Simulation summary

PBE0-D3(BJ) on r2SCAN+rVV10 geometries run on amorphous Y2O3, reaction Y-O + H2O → Y-OH + H-O of one molecule with one Y-O bond, at one 2.27 Å bond picked for a low product and as typical, with the attacked Y bonded to 7 O, and the leaving O to 4 Y at angles of 93°, 123° and 133° to the bond (remark: barely checked against measurements; a learned potential made the glass; other bonds change too; probably about 0.2 eV too low, to judge by coupled cluster on molecules; the search is unsure in glasses with a metal; the attacked bond doesn't fully break) finished: transition state energy E_TS (referenced to the free gas and pristine glass) = 0.86 eV, reaction barrier measured from the molecule's most stable state beside the bond = 0.51 eV
r2SCAN+rVV10 run on clean (110) surface of tungsten, reaction [C2H3O2]* + Ru(tmm)(CO)3 → [C2H3O2]Ru(tmm)(CO)2* + CO (Ru(tmm)(CO)3 = tricarbonyl(trimethylenemethane)ruthenium) at a full inhibitor layer of acetic acid (bound by AcOH → C2H3O2* + ½ H2; 7.4 per nm²), 1.48 nm² surface unit cell (remark: not checked against measurements; an unconfirmed saddle) finished: energy of the transition state with respect to the separated reactants = 1.44 eV, activation barrier relative to the adsorbed state = 1.84 eV
HSE06-D3(BJ)//r2SCAN+rVV10 run on amorphous WO3 with 4.1 OH per nm² (a model of tungsten's native oxide), reaction O-[C3H9Si]* + Ru(EtCp)2 → O-Ru(EtCp)* + [C3H9Si]EtCp (Ru(EtCp)2 = bis(ethylcyclopentadienyl)ruthenium) at a full inhibitor layer of (dimethylamino)trimethylsilane (bound by SiMe3(NMe2) + H* → SiC3H9* + C2H7N; 2.7 per nm²), 1.46 nm² cell (remark: not checked against measurements; from a constrained structure, not a true saddle; one patch of a glass that a learned potential made) finished: energy of the transition state with respect to the separated reactants = 4.68 eV, activation barrier relative to the adsorbed state = 5.43 eV
rev-vdW-DF2//r2SCAN+rVV10 run on OH-terminated amorphous Al₂O₃ (7.2 OH nm⁻²), reaction O-H* + MoCl5 → O-MoCl4* + HCl at a full inhibitor layer of isopropanol (bound by iPrOH + OH* → C3H7O* + H2O; 3.6 per nm²), less one molecule per cell,, 1.11 nm² surface unit cell (remark: not checked against measurements; one patch of a glass that a learned potential made; the slab has a lower form) finished: energy of the transition state with respect to the separated reactants = -0.08 eV, activation barrier relative to the adsorbed state = 0.72 eV, inhibitor-induced shift in transition-state energy (inhibited minus uninhibited surface, each at its best site) = 0.94 eV, energy of the adsorbed products relative to the separated reactants = -0.78 eV, overall reaction energy, separated reactants to separated products = -0.61 eV